Formula; Space group; Case; Functional; Remark; Result
trigonal Mg3Pd4Cd2; P-3m1, #164; using the Mg3Pd4In2 cell parameters; MACE-MPA-0 (machine-learned potential); -; "elastic constant C44 22.19 GPa; Poisson's ratio (Hill average) 0.374; longitudinal speed of sound in a polycrystal 3.764 km/s; transverse speed of sound in a polycrystal 1.686 km/s; elastic Debye temperature 218.1 K"
hexagonal Y3RuZn3Ge2; P-62m, #189; -; PET-MAD-S 1.6 (machine-learned potential); -; "elastic constant C44 69.59 GPa; Poisson's ratio (Hill average) 0.230; longitudinal speed of sound in a polycrystal 4.716 km/s; transverse speed of sound in a polycrystal 2.792 km/s; elastic Debye temperature 342.5 K"
Li2AgIn; F-43m; -; vdW-DF-cx; -; "elastic constant C44 43.50 GPa; Poisson's ratio (Hill average) 0.311"
tetragonal Pb5Se4Te; I4/m, #87; -; SOGGA; -; "elastic constant C44 15.32 GPa; Poisson's ratio (Hill average) 0.268; longitudinal speed of sound in a polycrystal 3.282 km/s; transverse speed of sound in a polycrystal 1.847 km/s; elastic Debye temperature 199.1 K"
HfTi2Cr2N5; R-3m; -; PET-OMat-S (machine-learned potential); not the ground state; "elastic constant C44 157.3 GPa; Poisson's ratio (Hill average) 0.236; longitudinal speed of sound in a polycrystal 7.382 km/s; transverse speed of sound in a polycrystal 4.339 km/s; elastic Debye temperature 672.0 K"
Co3Pd2Ni3; P3m1; -; MACE-MPA-0 (machine-learned potential); -; "elastic constant C44 69.72 GPa; Poisson's ratio (Hill average) 0.311; longitudinal speed of sound in a polycrystal 5.626 km/s; transverse speed of sound in a polycrystal 2.946 km/s; elastic Debye temperature 425.4 K"
tetragonal V4Al3; I4/mmm, #139; -; PET-OMAD-S (machine-learned potential); -; "elastic constant C44 84.09 GPa; Poisson's ratio (Hill average) 0.316"
W6Ni7; R-3m; -; PET-OMat-S (machine-learned potential); -; "elastic constant C44 97.07 GPa; Poisson's ratio (Hill average) 0.313; longitudinal speed of sound in a polycrystal 5.171 km/s; transverse speed of sound in a polycrystal 2.700 km/s; elastic Debye temperature 382.8 K"
hexagonal V2CS; P63/mmc, #194; -; PET-MAD-S 1.6 (machine-learned potential); -; "elastic constant C44 115.1 GPa; Poisson's ratio (Hill average) 0.250; longitudinal speed of sound in a polycrystal 7.801 km/s; transverse speed of sound in a polycrystal 4.501 km/s; elastic Debye temperature 660.4 K"
tetragonal Sc2CrPd9; P4/mmm, #123; -; PET-OMat-S (machine-learned potential); -; "elastic constant C44 85.44 GPa; Poisson's ratio (Hill average) 0.309; longitudinal speed of sound in a polycrystal 4.703 km/s; transverse speed of sound in a polycrystal 2.473 km/s; elastic Debye temperature 329.0 K"
YMn2Ga2; I4/mmm; -; MACE-MPA-0 (machine-learned potential); not the ground state; "elastic constant C44 53.28 GPa; Poisson's ratio (Hill average) 0.322"
cubic VNbFe4; F-43m, #216; -; DFT (r2SCAN); doubtful: the cells may be in different spin or electronic states, so their differences needn't come from the stated change; "elastic constant C44 111.3 GPa; largest spin moment on one atom 2.449 μB"
tetragonal W3MoCu2Al10; P4/mmm, #123; -; EAM (force field); -; "elastic constant C44 44.10 GPa; Poisson's ratio (Hill average) 0.374; longitudinal speed of sound in a polycrystal 4.780 km/s; transverse speed of sound in a polycrystal 2.147 km/s; elastic Debye temperature 285.3 K"
Ta5Mn4Ni; P4/mmm; -; MACE-MPA-0 (machine-learned potential); -; "elastic constant C44 84.93 GPa; Poisson's ratio (Hill average) 0.329; longitudinal speed of sound in a polycrystal 5.053 km/s; transverse speed of sound in a polycrystal 2.552 km/s; elastic Debye temperature 350.6 K"
tetragonal AgTl5; P4/mmm, #123; -; PET-OMAD-S (machine-learned potential); -; "elastic constant C44 10.19 GPa; Poisson's ratio (Hill average) 0.415; longitudinal speed of sound in a polycrystal 1.998 km/s; transverse speed of sound in a polycrystal 0.760 km/s; elastic Debye temperature 86.44 K"
rhombohedral MgSnN2; R-3m, #166; -; SevenNet-0 (machine-learned potential); -; "elastic constant C44 29.89 GPa; Poisson's ratio (Hill average) 0.390; longitudinal speed of sound in a polycrystal 6.416 km/s; transverse speed of sound in a polycrystal 2.729 km/s; elastic Debye temperature 404.3 K"
tetragonal TaZnTl2; P4/mmm, #123; -; MACE-MPA-0 (machine-learned potential); -; "elastic constant C44 40.64 GPa; Poisson's ratio (Hill average) 0.396; longitudinal speed of sound in a polycrystal 3.080 km/s; transverse speed of sound in a polycrystal 1.277 km/s; elastic Debye temperature 158.8 K"
rhombohedral Pd6Se; R-3m, #166; -; PET-OMat-S (machine-learned potential); -; "elastic constant C44 18.84 GPa; Poisson's ratio (Hill average) 0.442; longitudinal speed of sound in a polycrystal 3.993 km/s; transverse speed of sound in a polycrystal 1.290 km/s; elastic Debye temperature 174.8 K"
Ga2Au2Sn; P3m1; -; PET-MAD-S 1.6 (machine-learned potential); -; "elastic constant C44 4.04 GPa; Poisson's ratio (Hill average) 0.471; longitudinal speed of sound in a polycrystal 2.821 km/s; transverse speed of sound in a polycrystal 0.656 km/s; elastic Debye temperature 80.45 K"
tetragonal Pt3Ni5; P4/mmm, #123; -; PET-OMat-S (machine-learned potential); -; "elastic constant C44 119.3 GPa; Poisson's ratio (Hill average) 0.320; longitudinal speed of sound in a polycrystal 4.757 km/s; transverse speed of sound in a polycrystal 2.449 km/s; elastic Debye temperature 349.7 K"
hexagonal Ta4Ir3; P6/mmm, #191; -; MACE-MPA-0 (machine-learned potential); -; "elastic constant C44 38.17 GPa; Poisson's ratio (Hill average) 0.379; longitudinal speed of sound in a polycrystal 4.463 km/s; transverse speed of sound in a polycrystal 1.974 km/s; elastic Debye temperature 259.6 K"
trigonal Ti3Mo2Cu; P-3m1, #164; -; EAM (force field); -; "elastic constant C44 50.33 GPa; Poisson's ratio (Hill average) 0.305; longitudinal speed of sound in a polycrystal 5.667 km/s; transverse speed of sound in a polycrystal 3.004 km/s; elastic Debye temperature 394.9 K"
cubic Co2LiSi; Fm-3m, #225; using the Co2FeSi cell parameters; DFT-PBEsol; -; "elastic constant C44 110.0 GPa; largest spin moment on one atom 0.000 μB; Poisson's ratio (Hill average) 0.197; longitudinal speed of sound in a polycrystal 6.684 km/s; transverse speed of sound in a polycrystal 4.106 km/s; elastic Debye temperature 612.7 K"
tetragonal Mn4Ni5; I4/mmm, #139; -; MEAM (force field); not the ground state; "elastic constant C44 79.41 GPa; Poisson's ratio (Hill average) 0.334; longitudinal speed of sound in a polycrystal 5.450 km/s; transverse speed of sound in a polycrystal 2.721 km/s; elastic Debye temperature 401.3 K"